DFT results

We ran DFT (r2SCAN) on terbium metaborate [Pbcn] (temp. 300 K) and found that its lattice thermal conductivity within one 100 nm grain (a) is 2.6 W/(m K), its lattice thermal conductivity within one 100 nm grain (b) is 3.4 W/(m K) and its lattice thermal conductivity within one 100 nm grain (c) is 7.3 W/(m K).